RuNi7Si12 [C222, No. 21]; r2SCAN; mean nearest-neighbour (NN) distance of nickel for a coordination number of 6 2.388 angstrom
Ca2Sr6NiPd [Amm2]; PBEsol; mean nearest-neighbour (NN) distance of nickel for a coordination number of 6 2.876 angstrom
PdNiNb4S8 [P-1, No. 2]; r2SCAN; mean nearest-neighbour (NN) distance of nickel for a coordination number of 6 2.449 angstrom